DFT results

At the r²SCAN level, Mo15S19 in P63/m shows a molybdenum 4d occupation number per atom of 5.1, a normalized first moment of the occupied Mo 4d projected density of states about E_F of -2.80 eV, a sulfur 3p occupation number per atom of 4.4 and a normalized first moment of the occupied S 3p projected density of states about E_F of -3.71 eV. At the r²SCAN level, YScAg4 in P4/mmm shows a closest Sc–Ag contact distance of 2.91 Å, a nearest-neighbour spacing d(Ag–Ag) of 2.92 Å and a closest Y–Ag contact distance of 3.05 Å. According to r²SCAN+rVV10, monoclinic LiTlIn2I4 in #10 has a m*_h,b of 0.24 m_e, a m_h at 2° to [001] of 0.30 m_e and a hole effective mass at 2° from the normal to the bc plane of 0.37 m_e. At the r²SCAN+rVV10 level, BaAg2SiSe2S2 in C2 shows a silver 4d occupation number per atom of 9.9, a centroid of the occupied Ag 4d PDOS (E_VBM = 0) of -4.03 eV, a barium 5p occupation number per atom of 6.0, a centroid of the occupied Ba 5p PDOS (E_VBM = 0) of -13.44 eV, a silicon 3p occupation number per atom of 2.2 and a selenium 4p occupation number per atom of 4.9. At the r²SCAN+rVV10 level, InSnCl3 in R3c shows a VB1–VB2 splitting of 0.00 eV. According to r²SCAN+rVV10, orthorhombic BaPdCl4 in #60 has a closest Pd–Cl contact distance of 2.31 Å and a closest Ba–Cl contact distance of 3.14 Å. According to r²SCAN+rVV10, orthorhombic SrAg5Te4 in #71 has a bulk modulus B_0 of 44 GPa. According to HSE06, orthorhombic CeSi2P6 in #36 has a calculated direct gap E_g^dir of 1.44 eV.